Computed values

[DFT (r2SCAN)] Ag11Mo(PO4)4 (space group I-4): V/N = 13.7 A^3/atom
[HSE06, as a correction to r²SCAN+rVV10] CaSnF6 (001) (space group P2_1/c): IP (HSE06) = 11.82 eV, EA (HSE06) = 3.91 eV
[DFT (PBEsol)] Er15Lu48Si (space group P-6m2): ΔH_f = -0.01 eV per atom
[hybrid DFT (HSE06)] PmSmF6 (space group P321) (remark: 4f levels left out): calculated minimum direct energy gap = 10.09 eV
[DFT (r2SCAN)] CaLuSi2 (space group Pmma), (001) surface: γ_surf = 0.54 J m⁻²
[DFT (r2SCAN)] CaTa2O4 (space group Pmm2): V/N = 12.6 A^3/atom
[hybrid DFT (HSE06)] marcasite LiO2 (space group Pnnm): calculated minimum direct energy gap = 2.36 eV
[r²SCAN+rVV10] Gd3IrTe2 (space group P2_1/m): magnetization M = 1.22 μ_B/atom
[DFT (r2SCAN)] MgNiW4N8 (001) (space group P2/m): E_vac − E_F = 2.72 eV
[DFT (r2SCAN)] AlCrO3 (space group R32): mass density = 4.65 g/cm3, formation energy with respect to competing phases = 23 meV/atom, cohesion energy = 5.97 eV per atom
[r²SCAN+rVV10] K2Na4(O2)3 (space group Pbca): V/N = 14.5 A^3/atom
[QSGW] BaCuTeF (space group P4/nmm): E_g^dir (QSGW) = 2.58 eV [experiment: band gap 2.3 eV (298 K, bulk sample)]
[hybrid DFT (HSE06)] NaSrSmO3 (space group Imm2) (remark: 4f levels left out): calculated minimum direct energy gap = 5.01 eV, calculated band-gap energy (incl. SOC) = 4.99 eV
[hybrid DFT (HSE06)] Rb4PbSnGe2 (space group I-4): calculated electronic band gap = 1.29 eV
[DFT (r2SCAN)] LiAlSn2(BO3)4 (space group R-3), V_O^{×} defect: ΔM_tot per vacancy = 0.00 Bohr magnetons
[DFT (r2SCAN)] Mg3Nb2O8 (space group C2/m): K_0 = 118 GPa